crystal & symmetry & system & method & remark & surface energy [J/m²] & measured \\
\hline
NbTaC$_2$(110) & P4/mmm & 8.9 Å film & LDA & - & 1.90 & - \\
β-AlGaO$_3$(100) & - & 17.5 Å film & GGA-PBE & doubtful: it includes the strain energy of another functional's geometry & 0.77 & - \\
MoSi$_2$C$_3$(010) & Imm2 & 4.8 Å film & SevenNet-l3i5 (machine-learned potential) & - & 1.82 & - \\
Ga$_2$ZrSc(110) & Pmmm & 7.2 Å film & PET-OMAD-S (machine-learned potential) & - & 1.40 & - \\
Mg2Zn3S5 & R3m & (11-20) surface, 3.9 Å film & GGA-PBEsol & - & 0.46 & - \\
MnZn4Se5 & R3m & (11-20) surface, 8.2 Å film & GGA-PBE & - & 0.31 & - \\
Na2CuF4 & P21/c & (010) surface, 13.8 Å film & revPBE & doubtful: it includes the strain energy of another functional's geometry & 0.30 & - \\
cubic SnMg$_2$(111) & - & 15.7 Å film & SevenNet-0 (machine-learned potential) & - & 0.49 & - \\
Zn$_2$Mg$_3$O$_5$(001) & Immm & 15.1 Å film & r²SCAN & - & 1.85 & - \\
Re1 Si4 V1(1 0 0) slab & C2/m, no. 12 & 15.4 Å film & PET-OMat-S (machine-learned potential) & - & 2.24 & - \\
β-ZrSi & Cmcm & (001) surface, 13.1 Å film & GGA-PBE & doubtful: it includes the strain energy of another functional's geometry & 1.77 & - \\
rutile SnO$_2$(001) & - & 6.4 Å film & vdW-DF-cx & - & 1.89 & - \\
CdMg(110) & Pmma & 6.9 Å film & PET-OMat-S (machine-learned potential) & - & 0.62 & - \\
wurtzite GaSb & P63mc & (10-10) surface, 7.5 Å film & LAK & doubtful: it includes the strain energy of another functional's geometry & 0.45 & - \\
Ni$_2$Pd$_3$PtSi$_3$(010) & Amm2 & 10.6 Å film & GGA-PBEsol & - & 2.13 & - \\
CrB-type CaSi(001) & - & 3.9 Å film & GGA-PBEsol & - & 0.96 & - \\
NiPtCo(010) & Imm2 & 8.9 Å film & PET-OMat-S (machine-learned potential) & - & 2.27 & - \\
Zr$_3$Mg(111) & Pm$\bar{3}$m & 5.1 Å film & GGA-PBE & doubtful: it includes the strain energy of another functional's geometry & 1.45 & - \\
Co(110) & Fm$\bar{3}$m & 9.8 Å film & MACE-MPA-0 (machine-learned potential) & - & 2.62 & Co (Fm-3m): mean surface energy 1.95 J/m² (solid at melting point) \\
TiO2(B) & C2/m & (001) surface, 6.3 Å film & Buckingham (force field) & - & 1.04 & TiO2 (rutile, P42/mnm): mean surface energy 2.2 J/m² (anhydrous surface) \\
ZrB12 & Fm-3m & (001) surface, 3.7 Å film & GGA-PBE & doubtful: it includes the strain energy of another functional's geometry & 3.66 & - \\
WTaN$_2$(11$\bar{2}$0) & P$\bar{6}$m2 & 7.2 Å film & GGA-PBE & doubtful: it includes the strain energy of another functional's geometry & 2.30 & - \\
Li2TaNbO6 & R-3 & (11-20) surface, 7.7 Å film & GGA-PBE & doubtful: it includes the strain energy of another functional's geometry & 1.06 & - \\
HfTe$_2$(001) & Fd$\bar{3}$m & 8.4 Å film & GGA-PBEsol & - & 0.47 & - \\
D022 Al$_3$Ti(100) & - & 5.7 Å film & SevenNet-l3i5 (machine-learned potential) & - & 1.58 & - \\
PtCu2 & P21/m & (100) surface, 8.9 Å film & LDA & doubtful: it includes the strain energy of another functional's geometry & 2.18 & - \\
Ti$_5$C$_2$N$_3$(100) & C2/m & 10.1 Å film & optB88-vdW & doubtful: it includes the strain energy of another functional's geometry & 2.21 & - \\
TiHfN(010) & Pmn2$_1$ & 10.3 Å film & GGA-PBE & doubtful: it includes the strain energy of another functional's geometry & 2.64 & - \\
AlGa$_4$Sb$_5$(100) & Imm2 & 4.3 Å film & revTPSS & doubtful: it includes the strain energy of another functional's geometry & 0.43 & - \\
α-HgNa(001) & - & 5.3 Å film & GGA-PBEsol & doubtful: it includes the strain energy of another functional's geometry & 0.29 & - \\
InAuTe$_2$(11$\bar{2}$0) & R3m & 9.1 Å film & PET-OMat-S (machine-learned potential) & - & 0.11 & - \\
Zn$_3$CuAg(11$\bar{2}$0) & P3m1 & 8.5 Å film & PET-OMAD-S (machine-learned potential) & - & 1.05 & - \\